S_O (4-fold site) in InGaO3 II (1 in 18) was studied in r2SCAN, where its calculated largest spacing between adjacent energy levels near the Fermi level equals 1.857 eV and its calculated ε(lowest unoccupied) − ε(highest occupied) equals 1.857 eV. Experimentally, undoped InGaO3 (β-Ga2O3 type, C2/m) has a band gap of 3.3 eV (approximate).
Within LDA, Fe5GaSn2 in Cmmm, orthorhombic is found to have a magnetic moment of 1.13 μ_B/atom.
Within PBEsol+DMFT, Sc5RhGa4 in P4/mmm, tetragonal is found to have a calculated bandgap of 0.00 eV.
MoSSe in Pmma, orthorhombic was studied in HSE06+D3, where its atomic volume equals 18.9 Å^3/atom.
Within r2SCAN, Bi_Ti in HfTi4N4 in I4/m, tetragonal (1 in 16) is found to have an electronic density of states near the Fermi level (within about 0.4 eV) of 0.453 states/eV per atom.
Within mBEEF, Nb3Te in Pm-3n is found to have an electronic density of states near the Fermi level (within about 0.4 eV) of 0.507 states/eV per atom.
SrPtSbAs in Amm2, orthorhombic was studied in BEEF-vdW (remark: doubtful: it includes the strain energy of another functional's geometry), where its E_form equals -0.72 eV/atom.
Within r2SCAN, an InSnSb(11-20) slab in P3m1, trigonal (8.6 Å film) (remark: doubtful) is found to have an electronic density of states near the Fermi level (within about 0.2 eV) of 0.265 states/eV per atom.